Calculated properties

According to HSE06 on r2SCAN+rVV10 geometries, wurtzite GaN with Sc on 41.7% of the cation sites, with the dopants filling adjacent basal planes in turn (stress-free, Ga28Sc20N48 cell, uniform polarization reversal through the layered hexagonal structure) (remark: not checked against measurements) has a polarization switching barrier of 162.5 meV per formula unit.
According to HSE06 on r2SCAN+rVV10 geometries, polar orthorhombic Hf₀.₅Zr₀.₅O₂ (space group 29) with cation-site Ca at 3.12% and compensating O vacancies on 1.56% of the O sublattice ((001) film, -2% biaxial strain, Zr₁₆Hf₁₅CaO₆₃ SQS cell, homogeneous polarization switching via the tetragonal phase) (remark: not checked against measurements) has a polarization switching barrier of 47.4 meV per formula unit.
At the r2SCAN level, wurtzite-structure GaN containing 12.5 at.% strontium and 12.5 at.% titanium relative to total cations (zero external stress, single Ga₃₆Sr₆Ti₆N₄₈ SQS cell, concerted ferroelectric switching via layered hexagonal geometry) (remark: not checked against measurements) shows a polarization switching barrier of 359.0 meV per formula unit, a total energy change on polarization reversal with the dopant configuration frozen of -2.1 meV per formula unit and a Psp (half the switching charge along c) of 122.8 μC/cm².
According to PBEsol, polar orthorhombic (Pca21) HfO2 with Sr on 3.12% of the cation sites and compensating vacancies on 1.56% of the O sites ((001) film at -2% biaxial strain, one quasi-random Hf31SrO63 cell, uniform polarization reversal with oxygen crossing the cation planes, through Pbcm) (remark: not checked against measurements) has a polarization switching barrier of 141.0 meV per formula unit, a total energy change on polarization reversal with the dopant configuration frozen of -0.2 meV per formula unit and a Psp (half the switching charge along c) of 64.7 μC/cm².
According to PBEsol, wurtzite GaN with Y on 41.7% of the cation sites (stress-free, one quasi-random Ga28Y20N48 cell, lowest unconstrained path found for polarization reversal in 48 formula units) (remark: not checked against measurements) has a polarization switching barrier of 43.1 meV per formula unit.
At the r2SCAN+rVV10 level, wurtzite AlN with 33.3% Sc on the cation sublattice ((0001) film, equibiaxial strain 0%, one SQS realization (Al₃₂Sc₁₆N₄₈), lowest unconstrained path found for polarization switching in 48 f.u.) (remark: not checked against measurements) shows a polarization switching barrier of 61.9 meV per formula unit.
At the PBEsol level, wurtzite GaN with 8.33% Er on the cation sublattice (stress-free, single Ga₄₄Er₄N₄₈ special quasirandom structure, lowest-barrier path found without constraints for polarization reversal in 48 formula units) (remark: not checked against measurements) shows a polarization switching barrier of 97.6 meV per formula unit.
According to HSE06 on r2SCAN+rVV10 geometries, w-AlN:Sc with Sc at 16.7% of cation sites, located in every other (0001) cation plane (σ = 0, Al₄₀Sc₈N₄₈ cell, lowest unconstrained +P → −P path found for 48 f.u.) (remark: not checked against measurements) has a polarization switching barrier of 77.3 meV per formula unit.
At the HSE06 on r2SCAN+rVV10 geometries level, Pca2_1 HfO₂:(Gd,Ce) with 6.25% Gd and 3.12% Ce on the cation sublattice and 1.56% charge-compensating V_O on the O sublattice (zero external stress, single Hf₂₉Gd₂CeO₆₃ SQS cell, concerted ferroelectric switching by O migration across the cation layers via Pbcm) (remark: not checked against measurements) shows a polarization switching barrier of 182.8 meV per formula unit.
At the PBEsol level, La,F-codoped polar orthorhombic HfO₂ (Pca2₁) with La on 3.12% of cation sites and F on 1.56% of anion sites (stress-free, single Hf₃₁LaO₆₃F special quasirandom structure, lowest-barrier path found without constraints for polarization reversal in 32 formula units) (remark: not checked against measurements) shows a polarization switching barrier of 59.5 meV per formula unit.
At the r2SCAN+rVV10 level, titanium-doped ZrO₂ in the polar Pca2_1 phase, Ti on 3.12% of cation sites (no applied stress, Zr₃₁TiO₆₄ quasirandom supercell (one configuration), homogeneous reversal via polar-spacer layer interchange) (remark: not checked against measurements; the band's highest image may be no saddle; another path to the same state is lower) shows a polarization switching barrier of 96.7 meV per formula unit.
At the r2SCAN level, Ta,N-codoped polar orthorhombic ZrO₂ (Pca2₁) with Ta on 12.5% of cation sites and N on 6.25% of anion sites (σ = 0, Zr₂₈Ta₄O₆₀N₄ SQS (one configuration), homogeneous P reversal through P4_2/nmc) (remark: not checked against measurements) shows a polarization switching barrier of 45.0 meV per formula unit, a total energy change on polarization reversal with the dopant configuration frozen of 1.0 meV per formula unit and a Psp (half the switching charge along c) of 51.9 μC/cm².
At the PBEsol level, polar orthorhombic (Pca21) ZrO2 with Gd on 3.12% of the cation sites and Nb on 3.12% of the cation sites (stress-free, one quasi-random Zr30GdNbO64 cell, uniform polarization reversal through the tetragonal structure) (remark: not checked against measurements) shows a polarization switching barrier of 36.5 meV per formula unit, a total energy change on polarization reversal with the dopant configuration frozen of -2.2 meV per formula unit and a Psp (half the switching charge along c) of 54.1 μC/cm².
At the LDA level, ZrO₂:Ce in the polar orthorhombic phase at 12.5% cation substitution, the dopants filling adjacent (100) cation planes in turn (homogeneous switching, Pca2_1 → Pbcm → Pca2_1 with O crossing the cation planes, stress-free Zr₂₈Ce₄O₆₄ cell) (remark: not checked against measurements) shows a polarization switching barrier of 128.5 meV per formula unit, a total energy change on polarization reversal with the dopant configuration frozen of 0.0 meV per formula unit and a Psp (half the switching charge along c) of 68.7 μC/cm².
According to r2SCAN+rVV10, wurtzite ZnO ((0001) film at +1% biaxial strain, lowest unconstrained path found for polarization reversal in 48 formula units) (remark: not checked against measurements) has a polarization switching barrier of 63.8 meV per formula unit.
According to LDA, polar o-HfO₂ co-doped on the cation sublattice with Y (12.5%) and Nb (12.5%) (zero external stress, single Hf₂₄Y₄Nb₄O₆₄ SQS cell, concerted ferroelectric switching by O migration across the cation layers via Pbcm) (remark: not checked against measurements) has a polarization switching barrier of 141.7 meV per formula unit, a total energy change on polarization reversal with the dopant configuration frozen of 0.7 meV per formula unit and a Psp (half the switching charge along c) of 66.8 μC/cm².